stage-1 LiC6 by GGA-PBE => formation enthalpy -0.1 eV/atom
TiCoNiSi6 [P3m1, No. 156] by r2SCAN meta-GGA => formation enthalpy -0.4 eV/atom
FeRh2Ni [P-6m2, No. 187] by revPBE (remark: doubtful: it includes the strain energy of another functional's geometry) => formation enthalpy 0.1 eV/atom
YTaCl8 [P2] by SevenNet-l3i5+D3(BJ) (machine-learned potential) => formation enthalpy -1.8 eV/atom
CrB-type ZrSi by DFT-LDA (remark: doubtful: it includes the strain energy of another functional's geometry) => formation enthalpy -1.0 eV/atom; vs experimental value: ZrSi (FeB type, Pnma): formation enthalpy -37 kcal/mol (298 K)
ordered GaAs0.8Sb0.2 [R3m, No. 160] by SevenNet-0 (machine-learned potential) => formation enthalpy -0.3 eV/atom
ordered K0.5Li0.5NbO3 [R3, No. 146] by GGA-PBE (remark: doubtful: it includes the strain energy of another functional's geometry) => formation enthalpy -2.5 eV/atom
ordered W0.5Mo0.5Te2 [P-6m2, No. 187] by optB88-vdW => formation enthalpy -0.1 eV/atom